K2LiYH6 [Fm-3m] | r2SCAN meta-GGA | calculated minimum direct band gap: 3.43 eV
Cr2 F8 Sn1 [P-1] | r2SCAN meta-GGA | ρ: 3.90 g/cm³ | energy relative to competing phases: 14 meV/atom | energy of cohesion: 4.47 eV/atom
Pb1 Pt2 Sn3 [Pn-3m] | r2SCAN meta-GGA | net spin moment: 0.00 μB per atom
Al12 Cd4 Pb1 S21 [Fmm2] | r²SCAN+rVV10 | V/N: 22.5 Å^3/atom
Al3 Hf9 Li3 Ni3 Pd5 Pt1 Sn6 [Cm] | r2SCAN meta-GGA | bulk modulus B: 133 GPa
KC3ON4H [C2/c] | r2SCAN meta-GGA | bulk modulus B: 23 GPa
Gd1 Hg30 Li1 S24 Se8 [P1] | r²SCAN+rVV10 | ρ: 7.57 g/cm³ | energy relative to competing phases: 64 meV/atom | energy of cohesion: 2.23 eV/atom
ordered Ba0.5Ca0.5O2 [C2/m] | r2SCAN meta-GGA | ρ: 4.67 g/cm³ | energy relative to competing phases: 70 meV/atom | energy of cohesion: 4.63 eV/atom
Al4 N9 Y6 Zr6 [P-3m1] | r2SCAN meta-GGA | ρ: 5.76 g/cm³ | energy relative to competing phases: 57 meV/atom | energy of cohesion: 6.18 eV/atom | total DOS at the Fermi energy: 0.18 per eV per atom
Gd1 I1 S1 [Pmmn] | vdW-DF-cx | calculated band-gap energy: 1.64 eV
Se4 Te2 W3 [Cmcm] | the study of doping limits (r²SCAN+rVV10, against HSE06's band edges) | upper limit of the Fermi level under n-type doping, measured down from the CBM: -1.10 eV
Gd1 O2 [C2/m] | HSE06 hybrid DFT | calculated band-gap energy: 5.54 eV
C1 Cl4 Cu1 Ga1 O1 [P-1] | r²SCAN+rVV10 | bulk modulus B: 12 GPa
Pt8 Rh15 Sn5 [R-3m] | r2SCAN meta-GGA | bulk modulus B: 237 GPa
HoCuIn [P-62m], (0001) surface | r2SCAN meta-GGA | surface energy γ: 1.38 J/m²
K2CuP [Cmcm] | the study of doping limits (r²SCAN+rVV10, against HSE06's band edges) | VBM-referenced Fermi energy at the hole-doping limit: -0.76 eV | upper limit of the Fermi level under n-type doping, measured down from the CBM: 0.13 eV